Calculated properties

Task: estimate the PBEsol result for Ba1 Br5 Cl1 Pb2 (space group No. 8).
Answer: formation energy per atom -1.50 eV/atom

Q: What does LDA give for La3 S1 Sb2 (space group No. 164)?
A: The formation energy per atom is -1.59 eV/atom.

Q: What does HSE06 give for Ca2SbN3 (space group C2/c)?
A: The formation energy per atom is -0.49 eV/atom.

Task: estimate the optB86b-vdW result for Co2 Fe1 La1 (space group No. 166) (remark: doubtful: it includes the strain energy of another functional's geometry).
Answer: formation energy per atom -0.01 eV/atom

Q: What does rev-vdW-DF2 give for Sc1 Sn1 Te3 (space group No. 162)?
A: The formation energy per atom is -0.64 eV/atom.

Q: What does LDA give for Ca1 O6 Os1 Ru1 (space group No. 149) (remark: doubtful: it includes the strain energy of another functional's geometry)?
A: The formation energy per atom is -1.82 eV/atom.

Task: estimate the PBEsol result for Ba2SrSb2 (space group P-3m1).
Answer: formation energy per atom -1.02 eV/atom

Task: estimate the WC result for V2ReCuAs2 (space group Imma) (remark: doubtful: it includes the strain energy of another functional's geometry).
Answer: formation energy per atom -0.15 eV/atom

Q: What does SevenNet-l3i5 (machine-learned potential) give for Al3 Cu2 Sr1 (space group No. 191)?
A: The formation energy per atom is -0.30 eV/atom.

Q: What does r2SCAN+D3(BJ) give for chalcopyrite BeGeN2 (remark: doubtful: it includes the strain energy of another functional's geometry)?
A: The formation energy per atom is -0.79 eV/atom.

Q: What does HSE06 give for ScPtP (space group F-43m)?
A: The formation energy per atom is -1.30 eV/atom.

Task: estimate the AM05 result for VZnGa2 (space group P4/mmm).
Answer: formation energy per atom -0.14 eV/atom

Task: estimate the r2SCAN+D3(BJ)-ATM result for Br2 Cl2 Cs1 O1 V1 (space group No. 5) (remark: doubtful: it includes the strain energy of another functional's geometry).
Answer: formation energy per atom -1.79 eV/atom

Task: estimate the LDA result for MgLaAgIn (space group F-43m).
Answer: formation energy per atom -0.38 eV/atom

Task: estimate the r2SCAN+SOC result for In3GaAs4 (space group P-4m2).
Answer: formation energy per atom -0.39 eV/atom

Q: What does LDA give for Hf1 In4 W1 (space group No. 216)?
A: The formation energy per atom is 0.64 eV/atom.

Q: What does OFR2 give for Ir6 Ru1 V1 (space group No. 123)?
A: The formation energy per atom is -0.24 eV/atom.

Task: estimate the PBEsol result for Hf1 Pd1 Rh1 Sn1 (space group No. 216).
Answer: formation energy per atom -0.74 eV/atom

Q: What does PBEsol give for Pb2TiSiO6 (space group P4/mmm)?
A: The formation energy per atom is -2.15 eV/atom.

Q: What does PBEsol give for As1 Ga1 In4 Sb4 (space group No. 160)?
A: The formation energy per atom is -0.09 eV/atom.

Q: What does MS0 give for Ba3Lu4O9 (space group R32) (remark: doubtful: it includes the strain energy of another functional's geometry)?
A: The formation energy per atom is -3.39 eV/atom.

Q: What does PET-OMAD-S (machine-learned potential) give for Al1 Ga1 S2 Se1 (space group No. 8)?
A: The formation energy per atom is -0.80 eV/atom.

Task: estimate the PET-MAD-S 1.6 (machine-learned potential) result for Cs2 Li2 S1 Se1 (space group No. 99).
Answer: formation energy per atom -1.40 eV/atom

Q: What does HSE06 give for Nb5 Si1 (space group No. 65)?
A: The formation energy per atom is -0.26 eV/atom.